First-principles data

According to DFT-r2SCAN, a free-standing 0.78 nm diameter [110] nanowire of W2N (I41/amd) (24 atoms per repeat, as W16N8, 300 K, current along the wire) (remark: not checked against measurements; partly reconstructed from the ideal cut; magnetic here, unlike the bulk, perhaps spuriously; functionals differ widely on its moments; its moments gain little, and may vanish with more k-points) has a ballistic conductance (Fermi level shifted by -0.2 eV) of 1.57 G₀, a ballistic conductance (Fermi level shifted by -0.1 eV) of 1.84 G₀, a ballistic conductance (Fermi level shifted by +0.1 eV) of 1.14 G₀ and a ballistic conductance (Fermi level shifted by +0.2 eV) of 1.88 G₀.